Simulation summary

According to a mean-field microkinetic model on RPBE//rev-vdW-DF2 (worse than guessing on published processes), thermal atomic layer deposition of ruthenium on Ru(0001) from Ru(C6H6)(1,3-cyclohexadiene) followed by NH3 and then H2 (doses: 10 Pa for 2 s then 100 Pa for 10 s then 100 Pa for 10 s, with 5 s purges, chd: 1,3-cyclohexadiene) (remark: this model missed its lab check; the model has no sink for the precursor's carbon, so any that stays limits growth; no growth of Ru; that may be false, as this functional puts deposition too far uphill) has a net Ru deposition per ALD cycle at 100 °C of 0.00 atoms/nm², a net Ru deposition per ALD cycle at 200 °C of 0.00 atoms/nm², a net Ru deposition per ALD cycle at 300 °C of 0.00 atoms/nm² and a net Ru deposition per ALD cycle at 400 °C of 0.00 atoms/nm².